Within r2SCAN molecular dynamics, the recoil ejection of RuO from the surface of surface obtained by adding 13.1 O atoms per nm² to bare Ru(10-10) (kick along the outward normal to the group RuO as a whole with ligands that it shared with its neighbours, which has 8 Ru-Ru, 2 Ru-O and 2 O-Ru bonds to the surface and whose Ru lies 1.59 Å below the highest atom, 0.92 nm² cell at 0 K, one trajectory after a recoil of 10.74 eV) is found to have a RuO kinetic energy perpendicular to the surface at 146.07 fs of 0.78 eV and a RuO kinetic energy perpendicular to the surface at 200.06 fs of 0.31 eV.